Compound; Symmetry; System; Theory; Remark; Result
pristine W(110); -; C atom (bonded to O and Ru, and to 3 W of the surface) of intact adsorbed RuCpEt(CO)2, adsorbate coverage of 0.88 per nm²; r2SCAN ΔSCF on r2SCAN+rVV10 geometries; not checked against measurements; "core-level C 1s binding-energy shift (relative to C bonded to O and Ru in gaseous RuCpEt(CO)2, after adding the adsorbate-free surface's work function) -3.15 eV; initial-state part of the C 1s shift (relative to C bonded to O and Ru in gaseous RuCpEt(CO)2, after adding the adsorbate-free surface's work function) 0.32 eV; final-state (screening) part of the C 1s shift (relative to C bonded to O and Ru in gaseous RuCpEt(CO)2, after adding the adsorbate-free surface's work function) -3.47 eV"
hydroxylated α-cristobalite SiO2(101) (single silanols, 4.9 OH/nm²); -; "C atom (in C5H5O3Ru; bonded to H, 2 C and Ru; one of 3 alike) of the adsorbed product of the step O-Ru(C5H5)* + O3 → O-Ru(C5H5O3)* (earlier: RuCp2 binds at O-H and loses Cp as CpH), adsorbate coverage of 0.61 per nm²"; HSE06 ΔSCF on r2SCAN+rVV10 geometries; "not checked against measurements; the product may have lower forms"; core-level C 1s binding-energy shift (relative to C bonded to H, 2 C and Ru in gaseous RuCp2) 0.23 eV
clean (001) face of TiSi2 in the C54 structure; -; "C atom (bonded to 2 F and 2 C; one of 4 alike) of intact adsorbed octafluorocyclobutane, adsorbate coverage of 0.64 per nm²"; RPBE ΔSCF on r2SCAN+rVV10 geometries; "not checked against measurements; the thin slab distorts; the surface is metastable, as it has a lower form; at best metastable, as a reacted form is lower"; core-level C 1s binding-energy shift (relative to C bonded to 2 F and 2 C in gaseous C4F8, after adding the adsorbate-free surface's work function) -2.54 eV
monoclinic ZrO2(-111) hydroxylated to 4.5 bridged OH groups/nm²; -; "C atom (bonded to 2 H and 2 C; one of 2 alike) of intact adsorbed BuNH2, adsorbate coverage of 0.75 per nm²"; r2SCAN ΔSCF on r2SCAN+rVV10 geometries; "not checked against measurements; a bond of the surface opens"; "core-level C 1s binding-energy shift (relative to C bonded to 2 H and 2 C in gaseous BuNH2, a mean over 2 such atoms) -0.79 eV; initial-state part of the C 1s shift (relative to C bonded to 2 H and 2 C in gaseous BuNH2, a mean over 2 such atoms) 0.23 eV; final-state (screening) part of the C 1s shift (relative to C bonded to 2 H and 2 C in gaseous BuNH2, a mean over 2 such atoms) -1.02 eV"
bare β-Ga2O3(010); -; "C atom (in C2H5; bonded to 2 H and C, and to Ga of the surface) of reacted AlEt3 (split into C4H10Al (on Ga and O) and C2H5 (on Ga)), coverage 0.73 per nm²"; PBEsol ΔSCF on r2SCAN+rVV10 geometries; "not checked against measurements; the surface is metastable, as it has a lower form; other products may be lower"; XPS chemical shift of C 1s with respect to C bound to 2 H, C and Al in gaseous triethylaluminium 0.02 eV
TaN(100) (cubic, clean, distorted); -; "C atom (bonded to 2 H and 2 C; 2.7 Å above the adsorbate-free surface's top heavy atom) of intact adsorbed BuSH, adsorbate coverage of 0.65 per nm²"; RPBE ΔSCF on r2SCAN+rVV10 geometries; "not checked against measurements; the thin slab distorts; the surface is metastable, as it has a lower form; the slab is probably too thin, so it may be 0.4 eV off; the hole is probably overscreened in this small cell"; core-level C 1s binding-energy shift (relative to C bonded to 2 H and 2 C in gaseous BuSH, 1.52 and 1.53 Å from its heavy neighbours, after adding the adsorbate-free surface's work function) -1.39 eV
cubic BAs; F-43m; C on As's site next to Si on B's site, charge 0, atom: C with 3 B at 1.72 Å and 1 Si at 1.89 Å, part of the defect; r2SCAN ΔSCF; "such values missed their lab check; one k-point can split like atoms by about 0.3 eV"; "C 1s BE shift referenced to the carbon-on-arsenic defect with charge -1 0.63 eV; initial-state C 1s binding-energy shift with respect to the C_As defect with charge -1 0.68 eV; C 1s XPS shift due to final-state effects (referenced to carbon substituting for arsenic in the -1 charge state) -0.05 eV"
α-Al2O3(0001) chlorinated to 5.1 terminal Cl and 5.1 bridging OH per nm²; -; "C atom (in C2H5Zn; bonded to 2 H, C and Zn) of the adsorbed product of the step O-H* + ZnEt2 → O-ZnEt* + C2H6, adsorbate coverage of 0.73 per nm²"; PBEsol ΔSCF on r2SCAN+rVV10 geometries; "not checked against measurements; the product may have lower forms"; C 1s chemical shift relative to C bonded to 2 H, C and Zn in gas-phase Zn(C2H5)2 0.07 eV
hydroxylated anatase TiO2(001) surface (4.7 terminal OH/nm²); -; "C atom (in C4H12NSi; bonded to 3 H and C; one of 2 alike) of the adsorbed product of the step O-H* + SiH2(NEt2)2 → O-SiH2(NEt2)* + HNEt2, adsorbate coverage of 0.78 per nm²"; PBEsol ΔSCF on r2SCAN+rVV10 geometries; "not checked against measurements; the real surface's full reconstruction is left out; the product may have lower forms"; core-level C 1s binding-energy shift relative to C bonded to 3 H and C in gaseous SiH2(NEt2)2 -0.41 eV
pristine Cu(110); -; "C atom (in C6H5CoO; bonded to O and Co, and to 2 Cu of the surface) of the adsorbed product of the step CoCp(CO)2 → Co(C5H5)(CO)* + CO*, adsorbate coverage of 0.93 per nm²"; r2SCAN ΔSCF on r2SCAN+rVV10 geometries; "not checked against measurements; the product may have lower forms"; "C 1s binding energy shift vs. C bound to O and Co in gaseous CpCo(CO)2 (adsorbate-free surface's work function added) -2.74 eV; initial-state part of the C 1s shift (relative to C bonded to O and Co in gaseous CoCp(CO)2, after adding the adsorbate-free surface's work function) 0.23 eV; final-state (screening) part of the C 1s shift (relative to C bonded to O and Co in gaseous CoCp(CO)2, after adding the adsorbate-free surface's work function) -2.97 eV"
Ru(0001), with a quarter layer of O in hcp hollows (2×2); -; "C atom (bonded to O and Cr, and to 3 Ru of the surface; one of 3 alike) of intact adsorbed Cr(CO)6, coverage 0.99 per nm²"; RPBE ΔSCF on r2SCAN+rVV10 geometries; "not checked against measurements; at best metastable, as a reacted form is lower"; C 1s BE shift (adsorbate-free surface WF added, ref. C bound to O and Cr in Cr(CO)6 gas) -2.82 eV
monoclinic HfO2(001) after fluorination, with 7.6 F atoms/nm² in bridge sites; -; "C atom (bonded to 3 H and C; one of 2 alike) of intact adsorbed iPrOH, adsorbate coverage of 0.95 per nm²"; r2SCAN ΔSCF on r2SCAN+rVV10 geometries; "not checked against measurements; one of several forms of this termination; the surface is metastable, as it has a lower form"; "C 1s chemical shift with respect to C bonded to 3 H and C in isopropyl alcohol vapor, averaged over 2 atoms -0.10 eV; initial-state part of the C 1s shift (relative to C bonded to 3 H and C in gaseous iPrOH, a mean over 2 such atoms) 0.88 eV; final-state (screening) part of the C 1s shift (relative to C bonded to 3 H and C in gaseous iPrOH, a mean over 2 such atoms) -0.98 eV"
gaseous acetone; -; "C atom (bonded to 3 H and C; one of 2 alike), free gas-phase molecule"; all-electron r2SCAN ΔSCF on r2SCAN+rVV10 geometries; -; ΔBE(C 1s) vs. gas-phase CH4 (reference C bonded to 4 H) 0.28 eV
Si(100)-(2×1), with one H on each dimer atom; -; "C atom (in C5H7CuO2; bonded to O and 2 C; one of 2 alike) of the adsorbed product of the step Si-H* + Cu(acac)2 → Si-Cu(acac)* + Hacac, coverage 0.85 per nm²"; PBEsol ΔSCF on r2SCAN+rVV10 geometries; "not checked against measurements; the product may have lower forms; less sure, as electrons probably drifted into a level that the hole pulls down"; ΔBE(C 1s) vs. gas-phase CH4 (reference C bonded to 4 H) 0.25 eV
gaseous N,N'-dimethylacetamidine (HMe-amd); -; "C atom (bonded to 3 H and N; the lower in binding energy of 2 such), free gas-phase molecule"; all-electron r2SCAN ΔSCF on r2SCAN+rVV10 geometries; -; ΔBE(C 1s) vs. gas-phase CH4 (reference C bonded to 4 H) 0.00 eV
bare Mo(110); -; C atom (bonded to 3 H and Pt) of intact adsorbed Pt(MeCp)Me3, coverage 0.89 per nm²; PBEsol ΔSCF on r2SCAN+rVV10 geometries; "not checked against measurements; partly dissociated, with a bond stretched by over 18%"; C 1s BE shift (adsorbate-free surface WF added, ref. C bonded to 3 H and Pt in MeCpPtMe3 gas) -1.00 eV
TiN(111) with a complete NH monolayer at the would-be N positions; -; "C atom (in C4H12NSi; bonded to 2 H, N and C; one of 2 alike) of the adsorbed product of the step N-H* + SiH2(NEt2)2 → N-SiH2(NEt2)* + HNEt2, adsorbate coverage of 1.08 per nm²"; RPBE ΔSCF on r2SCAN+rVV10 geometries; "not checked against measurements; an idealized termination; the product may have lower forms; the hole is probably overscreened in this small cell"; core-level C 1s binding-energy shift (relative to C bonded to 2 H, N and C in gaseous SiH2(NEt2)2, after adding the adsorbate-free surface's work function) -1.71 eV
hydroxyl-terminated wurtzite ZnO(0001) with bridging OH at a surface density of 5.6 nm⁻²; -; "C atom (in C3H10NOSn; bonded to 3 H and Sn) of the adsorbed product of the step O-SnMe(NMe2)2* + H2O → O-SnMe(NMe2)(OH)* + HNMe2 (earlier: SnMe(NMe2)3 binds at O-H and loses NMe2 as HNMe2), adsorbate coverage of 0.92 per nm²"; HSE06 ΔSCF on r2SCAN+rVV10 geometries; "not checked against measurements; the slab has an unscreened polarization field; the product may have lower forms"; core-level C 1s binding-energy shift (relative to C bonded to 3 H and Sn in gaseous SnMe(NMe2)3) -2.18 eV
N-incorporated SiO2 on the polar surfaces of 4H-SiC; -; "C atom (bonded to 1 H at 1.09 Å and 3 Si at 1.84 to 1.95 Å; bonded to the added H; 0.8 Å into the 4H-SiC from the interface at the C face (000-1) of 4H-SiC) at interstitial H (charge -1; 0.2 Å into the amorphous SiO2 from the interface at the C face (000-1) of 4H-SiC) in a stack"; r2SCAN ΔSCF on HSE06 geometries; "atoms' shifts narrowly missed their lab check; one small model of the interface; atoms move off their sites"; C 1s binding energy minus its average over interior sites of the 4H-SiC without the defect -0.17 eV
4H-SiC; -; Ca dopant on a Si site, 4H polytype, charge -2, on the Si site with 4 C at 1.88 to 1.89 Å, atom: C with 3 Si at 1.79 to 1.80 Å and 1 Ca at 2.24 Å, 2.2 Å from the defect; r2SCAN ΔSCF; such values missed their lab check; "ΔE_B(C 1s) relative to the same site in the perfect lattice -2.26 eV; C 1s binding energy minus its site-averaged value in the defect-free lattice -2.29 eV; initial-state contribution to the C 1s core-level shift relative to the same site in the perfect crystal -2.22 eV; screening contribution to the C 1s binding-energy shift with respect to the corresponding site in the pristine crystal -0.04 eV"
Ir(111) with a quarter monolayer of O adsorbed at fcc hollows in a (2×2) pattern; -; "C atom (bonded to O and Co, and to Ir of the surface; one of 2 alike) of intact adsorbed dicobalt hexacarbonyl tert-butylacetylene, adsorbate coverage of 0.98 per nm²"; PBEsol ΔSCF on r2SCAN+rVV10 geometries; "not checked against measurements; at best metastable, as a reacted form is lower"; core-level C 1s binding-energy shift (relative to C bonded to O and Co in gaseous CCTBA, a mean over 6 such atoms, after adding the adsorbate-free surface's work function) -1.69 eV
hydroxylated hexagonal La2O3(0001) surface at a coverage of 10.0 OH nm⁻²; -; "C atom (in C9H24N3Zr; bonded to 2 H, N and C; one of 3 alike) of the adsorbed product of the step O-H* + Zr(NEtMe)4 → O-Zr(NEtMe)3* + HNEtMe, adsorbate coverage of 0.83 per nm²"; r2SCAN ΔSCF on r2SCAN+rVV10 geometries; "not checked against measurements; one of several forms of this termination; the surface is metastable, as it has a lower form; the product may have lower forms; a little less sure, as it converged slowly"; "ΔBE C 1s vs. C bonded to 2 H, N and C in Zr(NEtMe)4(g) -1.35 eV; final-state (screening) part of the C 1s shift (relative to C bonded to 2 H, N and C in gaseous Zr(NEtMe)4) -0.94 eV"
a-Ta2O5 with OH coverage of 4.7 nm⁻²; -; "C atom (in C12H29N3Ta; bonded to 3 H and C; one of 7 alike) of the adsorbed product of the step O-H* + Ta(NtBu)(NEt2)3 → O-Ta(NtBu)(NEt2)2* + HNEt2, adsorbate coverage of 0.79 per nm²"; PBEsol ΔSCF on r2SCAN+rVV10 geometries; "not checked against measurements; one small patch, and a learned potential made the glass; the surface is metastable, as it has a lower form; the product may have lower forms"; core-level C 1s binding-energy shift (relative to C bonded to 3 H and C in gaseous Ta(NtBu)(NEt2)3, C-C 1.53 Å) -0.98 eV